Computed values

DFT-r2SCAN gives Tl3NS3 in R3m an electron effective mass of 0.62 m_e.